With GGA-PBEsol, we obtain for zinc-blende Si0.5Ge0.5(110) surface (17.7 Å film, hydrogen-capped) a slab thickness between the outermost non-H nuclei of 15.66 angstrom and a minimum interatomic distance excluding H atoms of 2.390 angstrom.